DFT results

| Formula | Space group | Method | Remark | N(E) within ~0.2 eV of E_F [states/eV per atom] |
|---|---|---|---|---|
| Mn2Fe7 | No. 162 | LAK | not the ground state; doubtful | 1.555 |